First-principles data

Ti4CuZnN2 [P-6m2] | DFT-r2SCAN | density of states at the Fermi level 0.49 per eV per atom
Ag6S2F3 [P-1] | DFT-r2SCAN | bulk resistivity times mean free path along the axis where the product is largest 72.4 ×10⁻¹⁶ Ω m²
Sc2Pt4AlSi [Amm2] | DFT-r2SCAN | real part ε1 of the complex permittivity for 633 nm light 8.7 | absorptive part ε2 of the complex permittivity for 633 nm light 21
Hf3Co7Ni2 [R-3m] | DFT-r2SCAN | Hf-5d N(EF) per eV per Hf atom 0.44 | Co-3d N(EF) per eV per Co atom 0.54 | Ni-3d N(EF) per eV per Ni atom 0.28
Hf2PdAl [P4/nmm] | DFT-r2SCAN | interband imaginary permittivity ε″ at 0.5 eV 66 | interband imaginary permittivity ε″ at 0.75 eV 60 | interband imaginary permittivity ε″ at 1 eV 39 | interband imaginary permittivity ε″ at 1.25 eV 25 | interband imaginary permittivity ε″ at 1.5 eV 21 | interband imaginary permittivity ε″ at 2 eV 18
Y3NpPu2N6 [C2/m] | DFT-r2SCAN | per-atom electron population of the occupied Pu(6d) states 1.7 | centre of gravity of the occupied Pu 6d states with respect to the Fermi energy -3.12 eV | per-atom electron population of the occupied Pu(5f) states 5.1 | centre of gravity of the occupied Pu 5f states with respect to the Fermi energy -1.23 eV | per-atom electron population of the occupied N(2p) states 4.0 | centre of gravity of the occupied N 2p states with respect to the Fermi energy -3.16 eV
CaAg6F8 [R-3] | DFT-r2SCAN | energy separation between the two highest valence bands 0.00 eV
NiPt2 [Cmcm] | DFT-r2SCAN | cell volume per atom 13.9 Å³/atom
H3O2 [C2/c] | r2SCAN+rVV10 | density-of-states mass of conduction electrons 5.7 mₑ | NC (300 K) 3.4e+20 per cm³ | energy difference between the first and second conduction bands 0.00 eV | hole effective mass 8.6 mₑ | hole DOS effective mass 15 mₑ | NV (300 K) 1.4e+21 per cm³
AuAs2 [C2/c] | DFT-r2SCAN | unscreened free-electron (Drude) plasma energy 4.54 eV | lowest bare plasma energy over all polarisations 2.39 eV | lowest-energy plasmon 16.50 eV | solar absorptance of an opaque sample 51 % | visible light transmission (VLT) through a 10 nm film 26 % | width of the hyperbolic region 0.29 eV
K2HI2O6Cl [Pca21] | DFT-r2SCAN | average partial charge on potassium by Bader partitioning 0.88 e | average partial charge on hydrogen by Bader partitioning 0.65 e | average partial charge on iodine by Bader partitioning 2.64 e | average partial charge on chlorine by Bader partitioning -0.74 e | average partial charge on oxygen by Bader partitioning -1.16 e
LaNd3O6 [R-3] | DFT-r2SCAN | cell volume per atom 17.6 Å³/atom
FrLiCdPo2 [I-4m2] | r2SCAN+rVV10 shifted to the HSE06 gap | calculated energy difference ΔE (absorption onset minus band gap) 0.07 eV | threshold energy for direct absorption of 10 per micrometer 2.54 eV | linear absorption coefficient (direct transitions, 589 nm) 5.4 per μm | ideal solar cell efficiency for a 0.5 μm thick absorber with direct absorption only 30.9 %
La2Al7 [P-3m1] | DFT-r2SCAN | Vzz(La) 3.50 ×10²¹ V/m² | lanthanum electric field gradient (EFG) asymmetry parameter 0.00 | magnitude of the La quadrupole coupling constant 17.4 MHz | highest La NQR frequency 3.73 MHz
Sr2CaMg3 [P4/mmm] | DFT-r2SCAN | Sr-4d N(EF) per eV per Sr atom 1.05 | Ca-3d N(EF) per eV per Ca atom 0.85
Sr4AsS2Cl [I4/mmm] | r2SCAN+rVV10 | calculated band gap 1.41 eV
NbRhPtZn [I-4m2] | DFT-r2SCAN | elastic stiffness C11 276 GPa | elastic stiffness C12 217 GPa | elastic stiffness C13 178 GPa | elastic stiffness C33 368 GPa | elastic stiffness C44 83.7 GPa | elastic stiffness C66 167 GPa
Sc2Ni2Bi [P4/mbm] | DFT-r2SCAN | unscreened free-electron (Drude) plasma energy 4.53 eV | lowest bare plasma energy over all polarisations 2.98 eV | lowest-energy plasmon 14.75 eV | solar absorptance of an opaque sample 40 % | visible light transmission (VLT) through a 10 nm film 20 % | width of the hyperbolic region 0.18 eV
Sc7As2Te2 [Imm2] | DFT-r2SCAN | unscreened free-electron (Drude) plasma energy 1.40 eV | lowest bare plasma energy over all polarisations 1.13 eV | lowest-energy plasmon 16.42 eV | solar absorptance of an opaque sample 55 % | visible light transmission (VLT) through a 10 nm film 43 % | width of the hyperbolic region 0.00 eV
Sc4SbAs2Se [P2/m] | DFT-r2SCAN | Sc-3d N(EF) per eV per Sc atom 0.46 | Sb-5s N(EF) per eV per Sb atom 0.001 | Sb-5p N(EF) per eV per Sb atom 0.081 | As-4s N(EF) per eV per As atom 0.002 | As-4p N(EF) per eV per As atom 0.050 | Se-4p N(EF) per eV per Se atom 0.049
Cs3TcF7 [P4/mbm] | DFT-r2SCAN | μ_0M_s 0.15 T
Tl2Ba2AgO6 [C2/m] | DFT-r2SCAN | unscreened free-electron (Drude) plasma energy 2.49 eV | lowest bare plasma energy over all polarisations 0.22 eV | lowest-energy plasmon 1.44 eV | onset of interband transitions 0.57 eV | transparency bandwidth above the plasmon resonance 1.04 eV | solar absorptance of an opaque sample 73 %
C6H9N3O2 [P212121] | r2SCAN+rVV10 | shortest H–N bond length 1.03 Å | shortest C–H bond length 1.08 Å | shortest C–O bond length 1.25 Å | shortest C–N bond length 1.32 Å | dNN(C–C) 1.37 Å
Ti2MoSi2 [P4/mbm] | DFT-r2SCAN | Bader volume averaged over Ti sites 10.0 Å³ | Bader volume averaged over Mo sites 18.8 Å³ | Bader volume averaged over Si sites 17.4 Å³
C8H16BrCoN4O5 [P21/m] | r2SCAN+rVV10 | magnitude of the Br quadrupole coupling constant 344 MHz | highest Br NQR frequency 172 MHz
PdAu3I8 [C2/m] | r2SCAN+rVV10 | shortest Pd–I bond length 2.61 Å | shortest Au–I bond length 2.73 Å
Li6Pt2O7 [P-1] | r2SCAN shifted to the HSE06 gap | n at 589 nm along the indicatrix axis 14° from the crystallographic c axis 2.16 | refractive index at 589 nm in a direction 40° from the b axis 2.26 | n (λ = 589 nm, E at 47° to a) 2.40
La2MgIr2Al [Ibam], 193Ir Mössbauer spectrum | DFT-r2SCAN | δ(Ir) relative to metallic Ir 1.97 mm/s
RbMgInP2 [C2/m] | r2SCAN+rVV10 | energy separation between the two highest valence bands 0.00 eV
ScNb2Zn6 [P6/mmm] | DFT-r2SCAN | modulus of rigidity (G) 82.9 GPa | elastic modulus 204 GPa | negative ratio of transverse to axial strain 0.23 | density 7.32 g/cm3 | bulk modulus of elasticity 125 GPa | AU 0.03
Sc5NiAl4 [P4/mmm] | DFT-r2SCAN | bulk resistivity times mean free path along the axis where the product is largest 33.4 ×10⁻¹⁶ Ω m²
Na2CdSnBr6 [R3] | r2SCAN+rVV10 | heat of formation -1.25 eV atom⁻¹